Calculated properties

compound & functional & remark & result \\
\hline
one H$_2$O molecule on free-standing graphene with a hexagonal pore made by removing one C6 ring & HSE06-D3(BJ) on r²SCAN+rVV10 geometries & r2SCAN+rVV10 missed its lab check on the few such cases measured; one such state, which may not be the lowest & relative energy of the dissociated chemisorbed state (free-gas reference) -7.25 eV \\
one Ne atom on free-standing pristine monolayer InSe & HSE06-D3(BJ) on r²SCAN+rVV10 geometries & r2SCAN+rVV10 missed its lab check on the few such cases measured; partly strain, at r2SCAN+rVV10's lattice constant & energy at the top of the permeation barrier, measured from the gas-phase level 2.43 eV; activation barrier E$_a$ for the physisorbed species to penetrate the sheet 2.48 eV; height of the highest peak of the crossing energy profile above the well within the opening 1.45 eV \\